Simulation summary

With rev-vdW-DF2, we obtain for HfMoTa$_{2}$O$_{8}$ [P2/m, No. 10] ((1,1) superlattice) an E$_{form}$ of -2.66 eV per atom.
Calculations on NbPd [P4/nmm, No. 129] with r2SCAN yield an average DOS within approximately ±0.4 eV of the Fermi level of 0.764 states/eV per atom.
With PBEsol, we obtain for Sb$_{3}$S$_{2}$ [R-3m, No. 166] an E$_{form}$ of -0.10 eV per atom.
With HSE06, we obtain for WC-type tantalum carbide [P-6m2, No. 187] an average DOS within approximately ±0.4 eV of the Fermi level of 0.608 states/eV per atom.